Compound; Space group; Method; Result
Ca3ZnGa; #63; r2SCAN; "Zn 3d orbital occupancy per atom 10; mean energy of the filled zinc 3d states measured from the Fermi level -7.23 eV; Ga 4s orbital occupancy per atom 1.7; mean energy of the filled gallium 4s states measured from the Fermi level -5.73 eV; Ga 4p orbital occupancy per atom 3.6; mean energy of the filled gallium 4p states measured from the Fermi level -1.17 eV"
K2AsBr5; #107; r²SCAN+rVV10; "K 3p orbital occupancy per atom 6.0; K 3p-band center vs. VBM (occupied states) -12.64 eV; As 4s orbital occupancy per atom 1.9; As 4s-band center vs. VBM (occupied states) -9.59 eV; As 4p orbital occupancy per atom 2.5; Br 4p orbital occupancy per atom 5.4"
Rb2Ag2VTe4; #21; r²SCAN+rVV10; "Rb 4p orbital occupancy per atom 6.0; mean energy of the filled rubidium 4p states measured from the Fermi level -11.85 eV; Ag 4d orbital occupancy per atom 9.9; mean energy of the filled silver 4d states measured from the Fermi level -4.45 eV; V 3d orbital occupancy per atom 3.8; mean energy of the filled vanadium 3d states measured from the Fermi level -1.85 eV"
NH3BH3; #36; r²SCAN+rVV10; "N 2p orbital occupancy per atom 4.2; N 2p-band center vs. VBM (occupied states) -5.92 eV; H 1s orbital occupancy per atom 0.7; H 1s-band center vs. VBM (occupied states) -3.29 eV; B 2p orbital occupancy per atom 2.5; B 2p-band center vs. VBM (occupied states) -1.20 eV"
C20H8S2; #14; r²SCAN+rVV10; "C 2p orbital occupancy per atom 3.0; H 1s orbital occupancy per atom 0.7; H 1s-band center vs. VBM (occupied states) -6.68 eV; S 3p orbital occupancy per atom 4.0; S 3p-band center vs. VBM (occupied states) -4.28 eV"
PbMnO3; #13; r²SCAN+U+rVV10; "Pb 6s orbital occupancy per atom 1.7; mean energy of the filled lead 6s states measured from the Fermi level -5.91 eV; Pb 6p orbital occupancy per atom 1.1; mean energy of the filled lead 6p states measured from the Fermi level -2.80 eV; Mn 3d orbital occupancy per atom 4.8; mean energy of the filled manganese 3d states measured from the Fermi level -5.43 eV"
SnNb(PO4)3; #161; r2SCAN; "P 3p orbital occupancy per atom 1.0; P 3p-band center vs. VBM (occupied states) -5.14 eV; O 2p orbital occupancy per atom 5.0; O 2p-band center vs. VBM (occupied states) -2.82 eV"
Cs4AsBr; #15; r²SCAN+rVV10; "Cs 5p orbital occupancy per atom 6.0; Cs 5p-band center vs. VBM (occupied states) -10.00 eV; As 4s orbital occupancy per atom 1.8; As 4s-band center vs. VBM (occupied states) -8.30 eV; As 4p orbital occupancy per atom 4.7; As 4p-band center vs. VBM (occupied states) -0.27 eV"
RaCdF4; Cmc21; r2SCAN; "Cd 4d orbital occupancy per atom 9.9; Cd 4d-band center vs. VBM (occupied states) -4.96 eV; F 2p orbital occupancy per atom 5.8; F 2p-band center vs. VBM (occupied states) -1.63 eV"
C13H20O7; #4; r²SCAN+rVV10; "C 2p orbital occupancy per atom 2.7; C 2p-band center vs. VBM (occupied states) -4.78 eV; H 1s orbital occupancy per atom 0.7; H 1s-band center vs. VBM (occupied states) -5.04 eV; O 2p orbital occupancy per atom 4.5; O 2p-band center vs. VBM (occupied states) -3.27 eV"
Tl3SeF; P21/m; r²SCAN+rVV10; "Tl 6s orbital occupancy per atom 1.7; Tl 6s-band center vs. VBM (occupied states) -4.94 eV; Tl 6p orbital occupancy per atom 0.9; Tl 6p-band center vs. VBM (occupied states) -3.53 eV; Se 4p orbital occupancy per atom 4.5; Se 4p-band center vs. VBM (occupied states) -2.10 eV"
C12H19NO4; #4; r²SCAN+rVV10; "N 2p orbital occupancy per atom 3.5; N 2p-band center vs. VBM (occupied states) -6.83 eV"
Ba2CoSbO6; #139; r²SCAN+U; "Sb 5p orbital occupancy per atom 1.1; Sb 5p-band center vs. VBM (occupied states) -4.46 eV; O 2p orbital occupancy per atom 5.2; O 2p-band center vs. VBM (occupied states) -1.91 eV"
PtInAl; #62; r2SCAN; "Pt 5d orbital occupancy per atom 9.0; mean energy of the filled platinum 5d states measured from the Fermi level -4.32 eV; In 5s orbital occupancy per atom 1.1; mean energy of the filled indium 5s states measured from the Fermi level -5.99 eV; In 5p orbital occupancy per atom 2.0; mean energy of the filled indium 5p states measured from the Fermi level -4.27 eV"
TmFe6Ga6; #71; r2SCAN; "Ga 4p orbital occupancy per atom 2.3; mean energy of the filled gallium 4p states measured from the Fermi level -3.55 eV"
NiMn2O6; P-31m; r²SCAN+U; "Ni 3d orbital occupancy per atom 8.1; mean energy of the filled nickel 3d states measured from the Fermi level -2.95 eV; Mn 3d orbital occupancy per atom 4.7; mean energy of the filled manganese 3d states measured from the Fermi level -4.45 eV; O 2p orbital occupancy per atom 4.8; mean energy of the filled oxygen 2p states measured from the Fermi level -3.50 eV"
SnTaTe2; #194; r²SCAN+rVV10; "Te 5s orbital occupancy per atom 1.7; mean energy of the filled tellurium 5s states measured from the Fermi level -11.73 eV; Te 5p orbital occupancy per atom 4.2; mean energy of the filled tellurium 5p states measured from the Fermi level -3.36 eV"
ordered Sr0.5Ca0.5Cu2; #71; r2SCAN; "Cu 3d orbital occupancy per atom 9.9; mean energy of the filled copper 3d states measured from the Fermi level -2.98 eV"
Sc3Ta2WC6; #12; r2SCAN; "Sc 3d orbital occupancy per atom 1.8; Ta 5d orbital occupancy per atom 3.6; W 5d orbital occupancy per atom 4.4; C 2p orbital occupancy per atom 3.4; mean energy of the filled carbon 2p states measured from the Fermi level -3.44 eV"
AgAuSe; C2/m; r2SCAN; "Ag 4d orbital occupancy per atom 9.9; mean energy of the filled silver 4d states measured from the Fermi level -4.06 eV; Au 5d orbital occupancy per atom 9.6; mean energy of the filled gold 5d states measured from the Fermi level -3.94 eV; Se 4p orbital occupancy per atom 4.6; mean energy of the filled selenium 4p states measured from the Fermi level -3.15 eV"
KNiAl2(PO4)3·2H2O; C2/c; r²SCAN+U; "H 1s orbital occupancy per atom 0.4; H 1s-band center vs. VBM (occupied states) -7.09 eV; P 3p orbital occupancy per atom 1.1; P 3p-band center vs. VBM (occupied states) -5.40 eV; O 2p orbital occupancy per atom 5.1; O 2p-band center vs. VBM (occupied states) -3.23 eV"
Sc3P2Te; P63/mmc; r2SCAN; "Sc 3d orbital occupancy per atom 1.9; mean energy of the filled scandium 3d states measured from the Fermi level -2.97 eV; P 3p orbital occupancy per atom 4.1; mean energy of the filled phosphorus 3p states measured from the Fermi level -3.27 eV; Te 5s orbital occupancy per atom 1.7; mean energy of the filled tellurium 5s states measured from the Fermi level -12.17 eV"
La2ScCu; #99; r2SCAN; "Cu 3d orbital occupancy per atom 9.7; mean energy of the filled copper 3d states measured from the Fermi level -3.16 eV"
CdCoF6; R-3; r²SCAN+U; "Cd 4d orbital occupancy per atom 9.9; Cd 4d-band center vs. VBM (occupied states) -4.82 eV; Co 3d orbital occupancy per atom 6.7; Co 3d-band center vs. VBM (occupied states) -3.46 eV; F 2p orbital occupancy per atom 5.6; F 2p-band center vs. VBM (occupied states) -2.14 eV"